DFT results

| Crystal | Space group | Method | Result |
|---|---|---|---|
| Ca2ZnY | P4mm | GGA-PBEsol | ⟨ρλ⟩ (orientational average) 20.26 10⁻¹⁶ Ω m²; (ρλ)_ab 21.17 10⁻¹⁶ Ω m²; νH 0.251; polycrystalline longitudinal sound velocity 4.097 km s⁻¹; transverse sound velocity vt of the polycrystalline aggregate 2.364 km s⁻¹; Debye temperature derived from elastic moduli 251.1 K |
| CaIrGaZn | R3m | GGA-PBEsol | ⟨ρλ⟩ (orientational average) 13.88 10⁻¹⁶ Ω m²; (ρλ)_ab 10.44 10⁻¹⁶ Ω m²; out-of-plane (c-axis) ρλ product 40.62 10⁻¹⁶ Ω m²; νH 0.347; polycrystalline longitudinal sound velocity 3.724 km s⁻¹; transverse sound velocity vt of the polycrystalline aggregate 1.803 km s⁻¹ |
| ScZnIn2 | P4/mmm | GGA-PBEsol | ⟨ρλ⟩ (orientational average) 15.07 10⁻¹⁶ Ω m²; (ρλ)_ab 15.34 10⁻¹⁶ Ω m²; out-of-plane (c-axis) ρλ product 14.57 10⁻¹⁶ Ω m²; νH 0.242; polycrystalline longitudinal sound velocity 4.419 km s⁻¹; transverse sound velocity vt of the polycrystalline aggregate 2.579 km s⁻¹ |
| Lu2N | R-3m | GGA-PBEsol | ⟨ρλ⟩ (orientational average) 13.73 10⁻¹⁶ Ω m²; (ρλ)_ab 10.47 10⁻¹⁶ Ω m²; out-of-plane (c-axis) ρλ product 36.41 10⁻¹⁶ Ω m²; νH 0.271; polycrystalline longitudinal sound velocity 3.917 km s⁻¹; transverse sound velocity vt of the polycrystalline aggregate 2.196 km s⁻¹ |
| ZnNi2V | P4/mmm | GGA-PBEsol | ⟨ρλ⟩ (orientational average) 8.625 10⁻¹⁶ Ω m²; (ρλ)_ab 8.595 10⁻¹⁶ Ω m²; out-of-plane (c-axis) ρλ product 8.684 10⁻¹⁶ Ω m²; νH 0.311; polycrystalline longitudinal sound velocity 6.064 km s⁻¹; transverse sound velocity vt of the polycrystalline aggregate 3.179 km s⁻¹ |
| TiScS | P4/nmm | r²SCAN | ⟨ρλ⟩ (orientational average) 28.04 10⁻¹⁶ Ω m²; (ρλ)_ab 23.86 10⁻¹⁶ Ω m²; out-of-plane (c-axis) ρλ product 43.15 10⁻¹⁶ Ω m² |
| Cu2RhMg | P4/mmm | GGA-PBEsol | ⟨ρλ⟩ (orientational average) 9.201 10⁻¹⁶ Ω m²; (ρλ)_ab 9.240 10⁻¹⁶ Ω m²; out-of-plane (c-axis) ρλ product 9.126 10⁻¹⁶ Ω m²; νH 0.324; polycrystalline longitudinal sound velocity 5.230 km s⁻¹; transverse sound velocity vt of the polycrystalline aggregate 2.668 km s⁻¹ |
| Ga2ZnHf | P4/mmm | GGA-PBEsol | ⟨ρλ⟩ (orientational average) 12.37 10⁻¹⁶ Ω m²; (ρλ)_ab 12.50 10⁻¹⁶ Ω m²; out-of-plane (c-axis) ρλ product 12.11 10⁻¹⁶ Ω m²; νH 0.251; polycrystalline longitudinal sound velocity 4.563 km s⁻¹; transverse sound velocity vt of the polycrystalline aggregate 2.631 km s⁻¹ |
| PdRh2Ti3 | P4/mmm | r²SCAN | ⟨ρλ⟩ (orientational average) 11.24 10⁻¹⁶ Ω m²; (ρλ)_ab 9.718 10⁻¹⁶ Ω m²; out-of-plane (c-axis) ρλ product 16.39 10⁻¹⁶ Ω m² |
| Sc2SbS | R3m | GGA-PBEsol | ⟨ρλ⟩ (orientational average) 19.43 10⁻¹⁶ Ω m²; (ρλ)_ab 15.47 10⁻¹⁶ Ω m²; out-of-plane (c-axis) ρλ product 39.85 10⁻¹⁶ Ω m²; νH 0.275; polycrystalline longitudinal sound velocity 5.382 km s⁻¹; transverse sound velocity vt of the polycrystalline aggregate 2.999 km s⁻¹ |
| SnPd2Ti | I4/mmm | r²SCAN | ⟨ρλ⟩ (orientational average) 18.48 10⁻¹⁶ Ω m²; (ρλ)_ab 18.98 10⁻¹⁶ Ω m²; out-of-plane (c-axis) ρλ product 17.55 10⁻¹⁶ Ω m²; νH 0.418; polycrystalline longitudinal sound velocity 4.552 km s⁻¹; transverse sound velocity vt of the polycrystalline aggregate 1.704 km s⁻¹ |
| ordered Hf0.5Ti0.5Al | P4/mmm | GGA-PBEsol | ⟨ρλ⟩ (orientational average) 9.023 10⁻¹⁶ Ω m²; (ρλ)_ab 8.412 10⁻¹⁶ Ω m²; out-of-plane (c-axis) ρλ product 10.56 10⁻¹⁶ Ω m²; νH 0.258; polycrystalline longitudinal sound velocity 5.532 km s⁻¹; transverse sound velocity vt of the polycrystalline aggregate 3.159 km s⁻¹ |